Calculated properties

- tin(II) sulfide in F-43m: DFT-PBEsol energy per atom referenced to the Pnma structure 371.1 meV/atom